First-principles data

TiSi₂ [Cmcm, No. 63], vacancy-assisted iridium migration, on Ti's site, paired with a vacancy of Ti, axes a < c < b / r2SCAN / Q_Bader(Ir), lowest-energy state: -1.83 e / m_Ir, lowest-energy state: 0 μB / ΔV_rel (ground state): -2.0 Å3 / nearest iridium-silicon separation in the lowest-energy state: 2.38 Å
Ni₂Al₃ [P3̄m1, No. 164], iridium at the aluminum position, the lowest of the inequivalent sites / r2SCAN / QTAIM atomic charge q(Ir): -1.76 e / local magnetic moment on Ir: 0 μB / relaxation volume: 0.3 Å3 / nearest Ir–Ni separation: 2.51 Å / nearest Ir–Al separation: 2.60 Å